| Crystal | Space group | Case | Functional | Remark | Result | observed |
|---|---|---|---|---|---|---|
| (110)-oriented YScInN<sub>3</sub> surface | I4mm | t<sub>film</sub> = 4.7 Å | PBE | - | calculated direct band gap 0.534 eV | - |
| Ni<sub>3</sub>Cu<sub>3</sub>Al<sub>2</sub> | R-3m | - | r²SCAN+rVV10 | - | N(E) within ~0.2 eV of E<sub>F</sub> 0.506 states/eV per atom | - |
| ordered Mg<sub>0.5</sub>Zn<sub>0.5</sub>Te | P3m1 | - | PBEsol | - | formation energy -0.59 eV atom⁻¹ | - |
| Mo2PAs3 | Cm | Si substituting for As (site 1 of 3), 11.1% Si | r2SCAN | - | N(E) within ~0.4 eV of E<sub>F</sub> 0.296 states/eV per atom | - |
| (001)-oriented rocksalt vanadium carbide surface | - | t<sub>film</sub> = 10.3 Å | PBEsol | - | N(E) within ~0.2 eV of E<sub>F</sub> 0.549 states/eV per atom | - |
| SnSi3CGe3 | Cm | (010) surface, 7.7 Å film | PBE | doubtful: it includes the strain energy of another functional's geometry | surface energy per unit area 1.01 J m⁻² | - |
| hcp yttrium | P6<sub>3</sub>/mmc | neutral C in an interstitial position, 36-atom supercell | PBEsol | - | maximum host-atom displacement Δr<sub>max</sub> 0.077 Å | - |
| AlCu | P6<sub>3</sub>/mmc | Pd substituting for Cu, 1 of 18 replaced | MACE-MPA-0 (machine-learned potential) | - | ΔE<sub>sub</sub> -1.38 eV | - |
| InGaO<sub>3</sub> | Cm | - | PBE | - | lattice constant a 12.89 Å; b-axis lattice constant 3.276 Å; cell length c 6.138 Å; lattice angle β of the conventional cell 101.2 ° | - |
| vanadium(III) oxychloride | Pmmn | freestanding sheet, N = 2 layers | LDA+U | - | net magnetic moment μ 0.67 μ_B/atom | - |
| TaMo<sub>3</sub>S<sub>6</sub>Te<sub>2</sub> | P-6m2 | neutral S vacancy (site 2 of 3), 36-atom host supercell, chemical potentials taken from the elemental phases | LDA | doubtful: it includes the strain energy of another functional's geometry | ΔE<sub>f</sub> 3.38 eV | - |
| ordered MgCl<sub>1.5</sub>Br<sub>0.5</sub> | P-6m2 | - | revTPSS | - | electron band mass 0.38 m_e | - |
| RuFe2Ni3 | P4/mmm | (110) surface, 3.5 Å film | PBEsol | - | surface energy per unit area 2.67 J m⁻² | - |
| NiCu | C2/m | (110) surface, 7.1 Å film | WC | - | vacuum work function 4.31 eV | - |
| cubic SrHfO3 | Pm-3m | Bi substituting for Hf, 1 in 8 | r2SCAN | doubtful | cell spin magnetic moment 0.407 μ_B; maximum local spin moment 0.099 μ_B | - |
| half-Heusler MnNiAs | - | - | PBEsol | - | net magnetic moment μ 1.33 μ_B/atom | - |
| bismuth telluroiodide | P6<sub>3</sub>mc | freestanding sheet, N = 4 layers | PBE+D3(BJ) | - | m<sub>h</sub>* (harmonic average over directions) 1.014 m_e | - |
| beta-tin nitride | P6<sub>3</sub>/m | - | PBE | - | calculated direct band gap 0.291 eV | Sn3N4 (γ, spinel, Fd-3m): band gap 1.55 eV |
| Ti2AlN | P63/mmc | (11-20) surface, 4.5 Å film | r2SCAN | - | vacuum work function 3.70 eV | - |
| Al<sub>3</sub>NO<sub>3</sub> | R-3m | neutral N vacancy, 56-atom host supercell, chemical potentials taken from the elemental phases | PET-OMat-S+D3(BJ) (machine-learned potential) | - | ΔE<sub>f</sub> 4.60 eV | - |
| (100)-oriented MgFeF<sub>4</sub> surface | Cmmm | t<sub>film</sub> = 10.0 Å | WC | - | maximum local spin moment 3.615 μ_B | - |
| (11-20)-oriented AlYO<sub>3</sub> surface | P3m1 | t<sub>film</sub> = 5.0 Å | HSE06@PBE | - | calculated band gap 5.05 eV | - |
| CdZnSeTe | Cm | neutral Zn-on-Cd antisite (site 2 of 3), 24-atom host supercell, chemical potentials taken from the elemental phases | rev-vdW-DF2 | doubtful: it includes the strain energy of another functional's geometry | ΔE<sub>f</sub> -0.13 eV | - |
| (11-20)-oriented Ca<sub>2</sub>NI surface | R-3m | t<sub>film</sub> = 3.8 Å | RPBE | - | E<sub>vac</sub> − E<sub>CBM</sub> 1.87 eV | - |
| TaMoN2 | P63/mmc | (11-20) surface, 4.4 Å film | rev-vdW-DF2 | - | N(E) within ~0.2 eV of E<sub>F</sub> 0.810 states/eV per atom | - |
| CsI$_2$Tl | P$\bar{3}$m1 | (10$\bar{1}$0)-oriented surface, 18.0 Å slab | HSE06@PBE | - | calculated direct band gap 3.657 eV | - |
| copper indium diselenide | P3m1 | neutral H in an interstitial position, 36-atom host supercell, chemical potentials taken from the elemental phases | PET-OMat-S (machine-learned potential) | - | ΔE<sub>f</sub> 0.66 eV | - |
| Mg3H2Cl4 | - | (100) film, about 7 Å thick (on the ordered crystal's own axes) | SCAN | - | E<sub>vac</sub> − E<sub>CBM</sub> 2.73 eV | - |
| titanium digermanide | - | thin film exposing the (010) face, roughly 11 Å in thickness, outermost Ge sites occupied by Al | LDA | - | N(E) within ~0.2 eV of E<sub>F</sub> 0.696 states/eV per atom | - |
| rock-salt ScN | Fm-3m | (001) surface, 4.5 Å film | PBEsol | - | average distance from each atom to its closest neighbor 2.118 Å; separation of the film's two opposite outermost atomic planes 2.119 Å; closest atom–atom distance 2.118 Å | - |
| ordered ZnTe<sub>0.5</sub>Se<sub>0.5</sub> | C2 | - | PBE0@PBE | - | calculated band gap 2.58 eV | ZnTe0.5Se0.5 (alloy, F-43m): band gap 2.12 eV |
| magnesium metasilicate | - | thin film exposing the (100) face, roughly 12 angstroms thick, using the ordered phase's crystallographic axes, outermost oxygen atoms replaced by sulfur | r²SCAN+D3(BJ) | - | E<sub>vac</sub> − E<sub>CBM</sub> 3.05 eV | - |